Pt2ZnAl (P4/mmm), (111) surface
functional: r2SCAN
r2SCAN-calculated energy of nondissociative adsorption of CO<sub>2</sub>: -0.25 eV

MgCr2Pt9 (P4/mmm), (113) surface
functional: r2SCAN
r2SCAN-calculated energy of nondissociative adsorption of CO<sub>2</sub>: -0.77 eV

CuNa<sub>2</sub>PtSn<sub>2</sub>(0001) (P3m1)
functional: r2SCAN
r2SCAN-calculated energy of nondissociative adsorption of CO<sub>2</sub>: -1.21 eV

BiCo<sub>3</sub>Sn(011) (Pnma)
functional: r2SCAN
r2SCAN-calculated energy of nondissociative adsorption of CO<sub>2</sub>: -0.09 eV

In<sub>5</sub>MgPt<sub>3</sub>Te(111) (Fmm2)
functional: r2SCAN
r2SCAN-calculated energy of nondissociative adsorption of CO<sub>2</sub>: -0.76 eV

ordered PtGa<sub>0.5</sub>Al<sub>0.5</sub>(100) (P2<sub>1</sub>)
functional: r2SCAN
r2SCAN-calculated energy of nondissociative adsorption of CO<sub>2</sub>: -0.13 eV